Computed values

compound	symmetry	functional	remark	result
Pt$_{2}$Ge$_{3}$	P6$_{3}$/mmc, hexagonal	DFT-PBEsol	-	calculated VBM–CBM gap 0.00 eV
Hf$_{4}$Ir$_{2}$Co	R$\bar{3}$m, rhombohedral	PET-OMat-S (machine-learned potential)	without LO-TO splitting	highest phonon wavenumber at q = 0 (without LO–TO splitting) 161 1/cm